1. CuCoSi2 [Pmc2_1, #26], (010) surface plane, 5.6 Å thick layer: AM05 (remark: doubtful: it includes the strain energy of another functional's geometry) surface energy 2.0 J/m2
2. NiHfSi2 [Pmn2_1, #31], (100) surface plane, 7.7 Å thick layer: PBE density of states within about 0.2 eV of the Fermi level 0.380 states/eV per atom
3. IrWO4 [Cmmm, #65], (010) surface plane, 13.5 Å thick layer: PBE density of states within about 0.2 eV of the Fermi level 0.363 states/eV per atom
4. MgCdI4, neutral I vacancy (next to 1 Cd and 2 Mg) in a sheet, 36-atom cell, from the pure elements: PBEsol formation energy 2.8 eV
5. WHfO4 [P4/mmm, #123], (101) surface plane, 5.7 Å thick layer: PBEsol surface energy 1.1 J/m2
6. Ag3Al [Pm-3m, #221]: MACE-MPA-0 (machine-learned potential) formation energy 0.0 eV/atom
7. hcp Rh [P63/mmc], (0001) surface, 8.8 Å film: LDA (remark: doubtful: it includes the strain energy of another functional's geometry) surface energy 2.6 J/m2
8. CuSc2S3Se [P-6m2, #187], Br on the Se site, site fraction 1/4: PBE+D3(BJ) substitution energy 0.4 eV
9. InNbTiC [P-6m2, #187], (11-20) surface plane, 7.9 Å thick layer: PET-MAD-S 1.6 (machine-learned potential) surface energy 2.3 J/m2
10. Nb5Si3 [P6_3/mcm, #193], neutral interstitial Nb, supercell size: 32 atoms: PBE density of states within about 0.4 eV of the Fermi level 0.599 states/eV per atom
11. VGaC2 [P6_3mc, #186], (11-20) surface plane, 8.3 Å thick layer: PBEsol computed band gap 0.4 eV
12. Hg2Na [P6/mmm, #191], (10-11) surface plane, 10.7 Å thick layer: PBE surface energy 0.2 J/m2
13. hexagonal CdS: r2SCAN (remark: doubtful: it includes the strain energy of another functional's geometry) formation energy -0.8 eV/atom; vs experimental value: formation enthalpy -161.9 kJ/mol, or -0.839 eV/atom (hexagonal)
14. Zr2HfSi3O12 [P2, #3]: r2SCAN hole mass (harmonic mean over directions) 2.546 m_e, energy of mixing from HfSiO4 and ZrSiO4 in the P2 structure -1.122 meV/atom
15. ordered Al0.25Ga0.75P0.5As0.5 [Pm, #6]: vdW-DF volume 24 Å³/atom
16. Al3NiPt [P3m1, #156], (11-20) surface plane, 8.3 Å thick layer: PBE density of states within about 0.2 eV of the Fermi level 0.382 states/eV per atom
17. R8 Ge [R-3], Sn substituting for Ge (site 1 of 2), 3.12% Sn: PBEsol density of states within about 0.4 eV of the Fermi level 0.163 states/eV per atom
18. MoNbN2 [P-6m2, #187], Ta on the Nb site, site fraction 1/8: r2SCAN substitution energy 0.0 eV
19. GeSi2N4 [P2_1/m, #11], (010) surface plane, 7.4 Å thick layer: r2SCAN electron affinity 4.7 eV
20. ordered Mg0.25Cd0.75, (0001) slab, thickness ≈ 10 Å: PBE work function 4.0 eV
21. CuAl2 [P-3m1, #164], (0001) surface plane, 12.4 Å thick layer: PBE mean distance to the nearest neighbour 2.623 Å, distance between the film's outermost nuclei 10.51 Å, shortest distance between two atoms 2.601 Å
22. ordered CaSn0.5Ge0.5 [Amm2, #38]: PET-OMat-S (machine-learned potential) lowest optical phonon at the zone centre (negative if imaginary) 58.05 cm⁻¹
23. In3Al2As2Sb3 [Cm], neutral Sb-on-In antisite (next to 1 As and 3 Sb), 30-atom cell: PBE (remark: doubtful) net spin moment of the cell 0.223 μB, largest spin moment on one atom 0.041 μB
24. Nb2CrCN2 [Imm2, #44], (010) surface plane, 6.5 Å thick layer: PBEsol net magnetic moment 0.4 μB/atom